DFT results

clean Si(001)-2×1, band of the antisymmetric Si-Cl stretch of Cl bonded to Si (one mode per cell) at the reacting site after the step SiCl2(g) → SiCl2* (at the two atoms of one dimer (bare Si and bare Si)), 2.4 nm² cell; rev-vdW-DF2 (remark: the product may have lower forms); harmonic wavenumber 543 cm-1
nitrogen adatom on a clean copper (111) surface, coverage of 1.14 nm⁻²; r2SCAN+rVV10; deformation energy of the surface 0.14 eV; interaction energy of the deformed adsorbate and surface -3.75 eV; nonlocal dispersion term of the adsorption energy -0.11 eV; zero-point energy change on adsorption 0.09 eV; highest harmonic wavenumber of the adsorbate 558 cm-1
iridium (Ir) (space group Fm-3m), bound vacancy–hydrogen pair, H adjacent to 3 Ir; r²SCAN; binding energy of interstitial H to the vacancy (positive if they attract, without zero-point energy) 0.99 eV; binding energy of interstitial H to the vacancy (positive if they attract, with zero-point energy) 0.90 eV
amorphous oxide of Ga and Zn in the atomic ratio 1:2, Zn atom (bonded to 4 O; 3.41 Å from the defect) at an O vacancy (charge +2; the missing O was bonded to 4 Zn; nearest metals Zn at 2.1 Å, Zn at 2.4 Å, Zn at 2.5 Å, Zn at 2.9 Å and Ga at 3.0 Å); r²SCAN (remark: such values missed their lab check; a learned potential made the glass; includes a lasting rearrangement of the glass); quadrupole coupling C_Q of ⁶⁷Zn 18.2 MHz; field-gradient asymmetry η 0.76
H-passivated Si(001)-2×1, except at the reaction site, with a single Sn atom in the closest non-bonded top-layer site of the same type, reaction Si2H6(g) → SiH3* + SiH3* (dissociative adsorption) at the two atoms of one dimer (bare Si and bare Si), surface supercell of 2.36 nm²; HSE06-D3(BJ)//r2SCAN+rVV10 (remark: r2SCAN+rVV10 missed its lab check on barriers); activation barrier (from the adsorbed state) 0.59 eV; transition-state energy (relative to the separated reactants) -0.07 eV; reverse barrier 2.82 eV; overall barrier (largest rise from any state to a later one) 0.59 eV
aqueous cleavage of the Si-O bond of Si(OH)3-OGe(OH)3 (a cluster model of SiGe's oxide) by water (helped by H3PO4), 3 additional explicit H₂O, etchant at 1 mol L⁻¹, associative reaction path; LC-ωPBE-D3(BJ)/SMD//B3LYP-D4 (remark: this method missed its lab check; the change with temperature is unreliable); log10 of the Eyring rate per bond in s⁻¹ (80 °C, 1 mol/L of etchant) -0.4; log10 of the Eyring rate per bond in s⁻¹ (160 °C, 1 mol/L of etchant) -0.2
amorphous In-Ga-Zn oxide (In:Ga:Zn = 1:1:4), O atom (bonded to 2 In and 2 Zn; to 1 In, 1 Ga and 2 Zn without the defect; 2.52 Å from the defect) at interstitial H (charge -1; as H on metal; nearest metals Ga at 1.5 Å, In at 2.3 Å, Zn at 2.5 Å, Zn at 2.5 Å and Zn at 3.1 Å); r²SCAN (remark: such values missed their lab check; a learned potential made the glass; usually not the lowest form at this charge; includes a lasting rearrangement of the glass); quadrupole coupling C_Q of ¹⁷O 1.82 MHz; field-gradient asymmetry η 0.53
F adatom on Mo(110) already carrying 6.2 O atoms/nm², A = 1.12 nm²; rev-vdW-DF2; shortest bond from adsorbate F to surface Mo 2.13 Å
InGaZnO$_4$ (amorphous, quench rate = 270 K/ps), O atom (bonded to 2 In, 1 Ga and 1 Zn; 2.51 Å from the defect) at interstitial H (charge -1; as a hydroxyl; nearest metals Ga at 2.4 Å, In at 2.6 Å, In at 2.6 Å, Zn at 3.0 Å and Ga at 3.2 Å); LAK on r2SCAN geometries (remark: such values missed their lab check; a learned potential made the glass; it may ionize in a larger cell; metals trap two of the electrons, and in HSE06 such forms are almost never as stable as charge +1; includes a lasting rearrangement of the glass; the sign means little, as η is near 1); quadrupole coupling C_Q of ¹⁷O 2.79 MHz
Ta in place of one Ru atom 3.0 Å below the Ru(10-10) surface; r2SCAN+rVV10 on rescaled rev-vdW-DF2 geometries (remark: the same calculation in rev-vdW-DF2 missed its lab check on pure metals); substitution energy (Ta taken from solid Ta, Ru returned to solid Ru) -1.05 eV; segregation energy (from the like site 4.6 Å deep, negative if this site is favored) -0.26 eV
a rearranged form of hydroxylated hexagonal La2O3(0001), with OH, after adsorbing 6.7 HF per nm², 1.20 nm² cell; r2SCAN+rVV10 (remark: a rebuilt layer, which a real surface needn't reach; from a provisional projection); mean ICOHP of the intact back bonds to O before the modification (surface La bonded to 1 F of the added atoms) -3.40 eV; mean ICOHP of the intact back bonds to O after the modification (surface La bonded to 1 F of the added atoms) -2.84 eV
H$_2$ as a molecular interstitial in an amorphous oxide with cation composition In:Ga = 2:1, mean over sites beside voids; r2SCAN + transition-state theory (remark: a learned potential made the glass; not checked against measurements); log10 of the lowest-barrier hop's rate per second (charge 0, from H2 to one H on metal and a hydroxyl, at 100 °C) 3.9; log10 of the lowest-barrier hop's rate per second (charge 0, from H2 to one H on metal and a hydroxyl, at 250 °C) 6.3; log10 of the lowest-barrier hop's rate per second (charge 0, from H2 to one H on metal and a hydroxyl, at 400 °C) 7.6